DFT results

We ran r²SCAN on the (001) surface of La9Sb5O5 (P4/n) (remark: on (001), N next to La, H to La and Sb) and found that its r2SCAN NH₃* dissociation barrier is 1.37 eV, its r²SCAN barrier height Eb for dissociative chemisorption of gaseous NH₃ is 0.65 eV and its r2SCAN TS energy for NH₃ dissociation relative to the gas-phase molecule and clean surface is 0.647 eV. When the (010) Ga₂NiGd surface (Cmcm, no. 63) is calculated with r²SCAN (remark: on (010), N next to Gd, H to Ga and Gd), the r2SCAN NH₃* dissociation barrier is 0.76 eV, the r2SCAN TS energy for NH₃ dissociation relative to the gas-phase molecule and clean surface is -0.175 eV and the r2SCAN dissociative adsorption energy of NH₃ (adjacent fragments) is -1.43 eV. When the (101̄) Nb₂TiC₂ surface (C2/c, no. 15) is calculated with r²SCAN (remark: on (10−1), next to Nb and Ti), the r2SCAN NH₃* dissociation barrier is 0.57 eV, the r2SCAN dissociative adsorption energy of NH₃ (adjacent fragments) is -2.56 eV and the r2SCAN TS energy for NH₃ dissociation relative to the gas-phase molecule and clean surface is -0.413 eV. We ran r²SCAN on the (221) SnLa₃ surface (Pm3̄m, no. 221) (remark: on (221), next to La) and found that its r2SCAN NH₃* dissociation barrier is 0.62 eV, its r2SCAN TS energy for NH₃ dissociation relative to the gas-phase molecule and clean surface is -0.207 eV and its r2SCAN dissociative adsorption energy of NH₃ (adjacent fragments) is -2.34 eV. When the (001) surface of CaNiAl4 (Pmma) is calculated with r²SCAN (remark: on (001), N next to Ca, H to Al and Ca), the r2SCAN NH₃* dissociation barrier is 0.81 eV and the r2SCAN TS energy for NH₃ dissociation relative to the gas-phase molecule and clean surface is -0.008 eV. When the (101) AgCaLi₂ surface (Pnna, no. 52) is calculated with r²SCAN (remark: on (101), N next to Ca and Li, H to Ag and Ca), the r2SCAN NH₃* dissociation barrier is 1.04 eV, the r²SCAN barrier height Eb for dissociative chemisorption of gaseous NH₃ is 0.20 eV and the r2SCAN TS energy for NH₃ dissociation relative to the gas-phase molecule and clean surface is 0.204 eV. We ran r²SCAN on the (010) surface of Ti8CN3 (Cmmm) (remark: on (010), next to Ti) and found that its r2SCAN NH₃* dissociation barrier is 0.34 eV, its r2SCAN TS energy for NH₃ dissociation relative to the gas-phase molecule and clean surface is -0.849 eV and its r2SCAN dissociative adsorption energy of NH₃ (adjacent fragments) is -3.43 eV. We ran r²SCAN on the (001) surface of Hf3ZrO (C2/m) (remark: on (001), N next to Hf and Zr, H to Hf) and found that its r2SCAN NH₃* dissociation barrier is 0.42 eV, its r2SCAN dissociative adsorption energy of NH₃ (adjacent fragments) is -2.91 eV and its r2SCAN TS energy for NH₃ dissociation relative to the gas-phase molecule and clean surface is -0.657 eV. When the (100) SnHo₄Se₃ surface (I4/mmm, no. 139) is calculated with r²SCAN (remark: on (100), N next to Ho, H to Ho and Sn), the r2SCAN NH₃* dissociation barrier is 1.23 eV, the r²SCAN barrier height Eb for dissociative chemisorption of gaseous NH₃ is 0.22 eV, the r2SCAN dissociative adsorption energy of NH₃ (adjacent fragments) is -0.34 eV and the r2SCAN TS energy for NH₃ dissociation relative to the gas-phase molecule and clean surface is 0.216 eV. We ran r²SCAN on the (010) InSc₃S surface (Pnma, no. 62) (remark: on the Sc side of (010), next to Sc) and found that its r2SCAN NH₃* dissociation barrier is 0.52 eV, its r2SCAN TS energy for NH₃ dissociation relative to the gas-phase molecule and clean surface is -0.458 eV and its r2SCAN dissociative adsorption energy of NH₃ (adjacent fragments) is -2.65 eV. We ran r²SCAN on the (100) Sc₃SbTe₃ surface (I4₁32, no. 214) (remark: on (100), N next to Sc, H to Te) and found that its r2SCAN NH₃* dissociation barrier is 1.72 eV, its r²SCAN barrier height Eb for dissociative chemisorption of gaseous NH₃ is 0.53 eV, its r2SCAN dissociative adsorption energy of NH₃ (adjacent fragments) is 0.46 eV and its r2SCAN TS energy for NH₃ dissociation relative to the gas-phase molecule and clean surface is 0.531 eV. When the (100) Cd₂AuMg₃ surface (Cmmm, no. 65) is calculated with r²SCAN (remark: on (100), N next to Mg, H to Au), the r2SCAN NH₃* dissociation barrier is 1.46 eV, the r²SCAN barrier height Eb for dissociative chemisorption of gaseous NH₃ is 0.58 eV, the r2SCAN dissociative adsorption energy of NH₃ (adjacent fragments) is -0.69 eV and the r2SCAN TS energy for NH₃ dissociation relative to the gas-phase molecule and clean surface is 0.581 eV. When the (011̄2) Ni₂LaCaSi₂ surface (P3̄m1, no. 164) is calculated with r²SCAN (remark: on (01−12), nearest to La and Ni), the r2SCAN NH₃* dissociation barrier is 0.77 eV and the r2SCAN TS energy for NH₃ dissociation relative to the gas-phase molecule and clean surface is -0.02 eV. When the (110) Heusler InZrNi₂ surface (Fm3̄m, no. 225) is calculated with r²SCAN (remark: on (110), N next to Zr, H to Ni and Zr), the r2SCAN NH₃* dissociation barrier is 0.85 eV and the r2SCAN TS energy for NH₃ dissociation relative to the gas-phase molecule and clean surface is -0.397 eV. We ran r²SCAN on the (001) ZnNi₃Ho₄ surface (Pmm2, no. 25) (remark: on the first side of (001), N next to Ho, H to Ho and Ni) and found that its r2SCAN NH₃* dissociation barrier is 0.58 eV, its r2SCAN dissociative adsorption energy of NH₃ (adjacent fragments) is -2.12 eV and its r2SCAN TS energy for NH₃ dissociation relative to the gas-phase molecule and clean surface is -0.247 eV. We ran r²SCAN on the (001) CdPb₂O₂Br₂ surface (C2/m, no. 12) (remark: on (001), N next to Pb, H to O) and found that its r2SCAN NH₃* dissociation barrier is 1.66 eV, its r²SCAN barrier height Eb for dissociative chemisorption of gaseous NH₃ is 1.38 eV, its r2SCAN dissociative adsorption energy of NH₃ (adjacent fragments) is 1.37 eV and its r2SCAN TS energy for NH₃ dissociation relative to the gas-phase molecule and clean surface is 1.384 eV. When the (001) Sc₃Ge₂ surface (P4/mbm, no. 127) is calculated with r²SCAN (remark: on the Sc side of (001), next to Sc), the r2SCAN NH₃* dissociation barrier is 0.53 eV, the r2SCAN TS energy for NH₃ dissociation relative to the gas-phase molecule and clean surface is -0.489 eV and the r2SCAN dissociative adsorption energy of NH₃ (adjacent fragments) is -2.98 eV. We ran r²SCAN on the (110) AlCuEr₂ surface (Fm3̄m, no. 225) (remark: on (110), N next to Er, H to Cu and Er) and found that its r2SCAN NH₃* dissociation barrier is 0.63 eV, its r2SCAN TS energy for NH₃ dissociation relative to the gas-phase molecule and clean surface is -0.392 eV and its r2SCAN dissociative adsorption energy of NH₃ (adjacent fragments) is -1.96 eV. We ran r²SCAN on the (101̄2) ZnEuGe surface (P6₃/mmc, no. 194) (remark: on (10−12), N next to Eu, H to Eu and Ge) and found that its r2SCAN NH₃* dissociation barrier is 0.90 eV, its r²SCAN barrier height Eb for dissociative chemisorption of gaseous NH₃ is 0.06 eV and its r2SCAN TS energy for NH₃ dissociation relative to the gas-phase molecule and clean surface is 0.055 eV. When the (101) Co₃Cr₃Ta₆C₂ surface (Imm2, no. 44) is calculated with r²SCAN (remark: on the TaCo side of (101), N next to Ta, H to Co and Ta), the r2SCAN NH₃* dissociation barrier is 0.71 eV and the r2SCAN TS energy for NH₃ dissociation relative to the gas-phase molecule and clean surface is -0.689 eV. We ran r²SCAN on the (101̄0) Hg₃Gd surface (P6₃/mmc, no. 194) (remark: on (10−10), N next to Gd, H to Gd and Hg) and found that its r2SCAN NH₃* dissociation barrier is 1.42 eV, its r²SCAN barrier height Eb for dissociative chemisorption of gaseous NH₃ is 0.72 eV, its r2SCAN dissociative adsorption energy of NH₃ (adjacent fragments) is 0.18 eV and its r2SCAN TS energy for NH₃ dissociation relative to the gas-phase molecule and clean surface is 0.723 eV. We ran r²SCAN on the (312̄) Ni₄ZnO₅ surface (C2/m, no. 12) (remark: on (31−2), next to Ni) and found that its r2SCAN NH₃* dissociation barrier is 3.04 eV, its r²SCAN barrier height Eb for dissociative chemisorption of gaseous NH₃ is 2.16 eV and its r2SCAN TS energy for NH₃ dissociation relative to the gas-phase molecule and clean surface is 2.16 eV. We ran r²SCAN on the (101̄0) NiAs-type ScTe surface (P6₃/mmc, no. 194) (remark: on (10−10), next to Sc) and found that its r2SCAN NH₃* dissociation barrier is 1.20 eV, its r²SCAN barrier height Eb for dissociative chemisorption of gaseous NH₃ is 0.13 eV, its r2SCAN dissociative adsorption energy of NH₃ (adjacent fragments) is -1.29 eV and its r2SCAN TS energy for NH₃ dissociation relative to the gas-phase molecule and clean surface is 0.133 eV. When the (101) Sc₂Ge surface (Pnma, no. 62) is calculated with r²SCAN (remark: on (101), next to Sc), the r2SCAN NH₃* dissociation barrier is 0.61 eV, the r2SCAN TS energy for NH₃ dissociation relative to the gas-phase molecule and clean surface is -0.562 eV and the r2SCAN dissociative adsorption energy of NH₃ (adjacent fragments) is -3.07 eV.